DFT results

Q: What does PBEsol (partly with r2SCAN force constants) + T-matrix and Boltzmann transport give for a substitutional Cd impurity at the C site in 3C-SiC (F4̄3m, #216) (q = +4, n_def = 1 × 10²⁰ cm⁻³, no scattering by free carriers) (remark: the same calculation in r2SCAN missed its lab check on dopants that give free carriers; the defect's scattering is probably a little low; from a small supercell, whose images affect the defect strongly)?
A: The lattice thermal conductivity κ_L at 300 K including only the force-constant perturbation of the defect is 207 W m-1 K-1.